Task: estimate the r²SCAN+rVV10 result for CsRbHg2Cl6 (#15).
Answer: formation enthalpy -1.41 eV per atom

Q: What does r²SCAN give for Li2PuAsN (I4/mcm)?
A: The formation enthalpy is -1.05 eV per atom.

Q: What does r²SCAN+rVV10 give for AgInTe2 (#33)?
A: The formation enthalpy is -0.32 eV per atom.
Experimentally, AgInTe2 (I-42d) has a formation enthalpy of -123 kJ/mol.

Q: What does r²SCAN give for LaFeZnAl2 (#123)?
A: The formation enthalpy is -0.26 eV per atom.

Task: estimate the r²SCAN result for La2Pd3Ga2 (Cmcm).
Answer: formation enthalpy -0.87 eV per atom

Q: What does r²SCAN give for Y2Pd2Al3 (C2/m)?
A: The formation enthalpy is -0.83 eV per atom.

Q: What does r²SCAN give for CuAgAuZn (F-43m)?
A: The formation enthalpy is -0.09 eV per atom.

Task: estimate the r²SCAN result for Ir2CrAl (#123).
Answer: formation enthalpy -0.62 eV per atom

Task: estimate the r²SCAN+rVV10 result for C2HO2Cl3 (#14).
Answer: formation enthalpy -0.68 eV per atom

Q: What does r²SCAN give for AlN (#160)?
A: The formation enthalpy is -1.62 eV per atom.
When AlN (hexagonal, P63mc) is measured, the formation enthalpy is -318 kJ/mol (298 K).

Q: What does r²SCAN give for ordered Sc3In0.5Ga0.5 (#200)?
A: The formation enthalpy is -0.30 eV per atom.

Task: estimate the r²SCAN+rVV10 result for C7H14INaO6 (#20).
Answer: formation enthalpy -0.59 eV per atom

Task: estimate the r²SCAN result for SrZnIn4 (Cmcm).
Answer: formation enthalpy -0.31 eV per atom

Task: estimate the r²SCAN result for BaSrAgSn (F-43m).
Answer: formation enthalpy -0.51 eV per atom

Q: What does r²SCAN+rVV10 give for C14H16F2N2O3 (P-1)?
A: The formation enthalpy is -0.33 eV per atom.

Task: estimate the r²SCAN result for Mg2PdAl (#194).
Answer: formation enthalpy -0.51 eV per atom

Q: What does r²SCAN give for Ti5Au2C3 (R-3m)?
A: The formation enthalpy is -0.80 eV per atom.

Q: What does r²SCAN give for CsCl-type NaCl?
A: The formation enthalpy is -1.94 eV per atom.
When NaCl (Fm-3m) is measured, the formation enthalpy is -411 kJ/mol (298 K, bomb calorimetry).

Task: estimate the r²SCAN+U result for SrCrSn2F8 (#47).
Answer: formation enthalpy -2.83 eV per atom

Q: What does r²SCAN+rVV10 give for Au2GaAlSe4 (I-4)?
A: The formation enthalpy is -0.44 eV per atom.

Task: estimate the r²SCAN result for Zr6In2C (#123).
Answer: formation enthalpy -0.47 eV per atom

Q: What does r²SCAN+rVV10 give for Rb6H4Se (#63)?
A: The formation enthalpy is -0.52 eV per atom.

Q: What does r²SCAN give for ZrTi3 (Cmcm)?
A: The formation enthalpy is 0.07 eV per atom.

Task: estimate the r²SCAN+rVV10 result for Cs5AgO2Te (#123).
Answer: formation enthalpy -1.16 eV per atom